Computed values

Within DFT (LDA), an Ir-on-Ti substitution (Ir_Ti) (6-fold site) in epsilon-titanium monoxide (1 out of 18) is found to have a DOS within ~0.4 eV of E_F of 0.242 states/eV per atom.

A neutral Ba self-interstitial (Ba_i) in rhombohedral intermetallic BaIrZnIn (R3m) (32-atom host supercell) was studied in vdW-DF3-opt2, where its DOS within ~0.4 eV of E_F equals 0.600 states/eV per atom.

Within mBEEF, a neutral vacant Ni site (Va_Ni) in tetragonal intermetallic Ti2NiAl (P4/mmm) (32-atom host supercell) is found to have a DOS within ~0.4 eV of E_F of 1.035 states/eV per atom.

Within hybrid DFT (HSE06), Sr substituting for Mg in MgCo2P2 (I4/mmm) (1 in 5) is found to have a DOS within ~0.4 eV of E_F of 0.274 states/eV per atom, a spin polarization P close to the Fermi level of 17.56 %, a total magnetization of the cell of 6.822 μ_B and a largest on-site spin moment of 0.833 μ_B.